Simulation summary

r2SCAN on HSE06 geometries gives the aluminum-boron pair (Al_Si–B_Si) in 4H-carborundum (4H polytype, charge -1, spin 1/2, on the hexagonal site of Si and the quasi-cubic site of Si, about Cs symmetry, nucleus: C with 1 B at 1.60 Å, 2 Si at 1.86 to 1.87 Å and 1 Al at 2.02 Å, 3.19 Å from the atom with the most spin) (remark: in a test radical the isotropic part was over 25% off the all-electron value) a carbon-13 contact hyperfine coupling of 18.0 MHz and an anisotropic ¹³C HFC A_aniso (A∥ = A_iso + 2A_aniso) of 6.30 MHz.